DFT-r2SCAN gives ScNiIr₂ (P4/mmm) a DOS at E_F of 0.76 per eV per atom.

DFT-r2SCAN gives NiIr₃ (P4/mmm) a DOS(E_F) (with SOC) of 0.98 per eV per atom and an atomization energy per atom with SOC of 5.92 eV per atom.

DFT-r2SCAN gives Sc₄As₃P (Cmmm) a calculated band-gap energy of 0.00 eV.

r2SCAN+rVV10 predicts that ZnAu₂Cl₈ (C2/c) has a shortest Au–Cl distance of 2.28 Å and a shortest Zn–Cl distance of 2.45 Å.